crystal; space group; system; functional; conduction band minimum below the vacuum level [eV]
ordered HfS₁.₄Se₀.₆; Cm; 2D sheet, 1L nanosheet; GGA-PBEsol; 5.17
YFBr2; -; I substituting for Br in a sheet, 1 in 18; HSEsol; 3.36
Sr2CdTeO6; C2/m; (010) surface, 11.5 Å film; HSEsol; 4.29
InGa₂As₂Sb (010) surface; Cm; 8.4 Å thick film; r²SCAN; 3.83